Computed values

Calculations on Pb4Se2STe (Cm) with vdW-DF3-opt2 yield a mixing energy relative to Pb4S3Te and Pb4Se3Te in the C2/m structure of 0.436 meV atom⁻¹.
With r²SCAN+rVV10+SOC, we obtain for Pb4SeS2Te (C2/m) a mixing energy relative to Pb4S3Te and Pb4Se3Te in the C2/m structure of -1.797 meV atom⁻¹.